Simulation summary

Calculations on Y2Fe4Si3Ge in Amm2 (+2.4% biaxial strain in the (001) plane, other dimensions held) with r²SCAN yield a mean nearest-neighbour (NN) spacing of 2.441 Å, a smallest first-neighbour distance of silicon of 2.263 Å and a maximum distance from Si to its first-shell neighbors of 2.274 Å.